{"compound": "gaseous W(NH2)2⁺", "system": "quartet, cation of: diamidotungsten", "method": "ωB97X-D3(BJ)", "distance from central W to ligand N [Å]": 1.885, "θ_N-W-N [°]": 131}
{"compound": "initially clean Cu(100) with 3.9 Cl atoms added per nm²", "system": "recoil ejection of Cl from the surface, outermost surface Cl, 4-fold coordinated to Cu, kicked straight out along the normal, lateral cell area 1.01 nm², 0 K", "method": "RPBE on r2SCAN geometries", "remark": "the same calculation in r2SCAN missed its lab check on differences between elements' cohesive energies", "vertical dissociation energy for removing a neutral chlorine atom at fixed geometry [eV]": 2.90}